Simulation summary

C15 ZrZn$_{2}$ (No. 227), neutral zirconium monovacancy, 24-atom cell, Zr-rich growth conditions / DFT-r2SCAN / formation energy: 1.57 eV
rhombohedral Bi(11$\bar{2}$0) slab (No. 166), t$_{film}$ = 4.5 Å / DFT-PBEsol / work function: 4.01 eV [lab value: Bi (R-3m): work function 4.17 eV (contact potential)]
MoPt2-type VPt$_{2}$(010) slab, t$_{film}$ = 9.6 Å / DFT (LDA) / work function: 5.13 eV
Y$_{2}$Sc$_{3}$Al$_{2}$InN$_{8}$ (No. 25) / PET-OMat-S (machine-learned potential) / highest zone-centre vibration of the computed cell: 688.6 cm⁻¹
4H diamond (C) (No. 194), (0001) surface plane, slab thickness 12.4 Å, H-passivated / MACE-MPA-0 (machine-learned potential) / surface energy relative to the bulk and H2 molecules: -1.820 J/m²
Ru$_{2}$CuAl$_{6}$ (No. 12) / DFT-r2SCAN / calculated band gap: 0.00 eV
Cu(111) slab, t$_{film}$ = 12.6 Å / DFT-r2SCAN / density of states within about 0.2 eV of the Fermi level: 0.306 states/eV per atom
SnSiS$_{2}$Te$_{2}$ (No. 6), two-dimensional structure, 3-layer stack / r2SCAN+rVV10 (remark: doubtful) / work function: 5.25 eV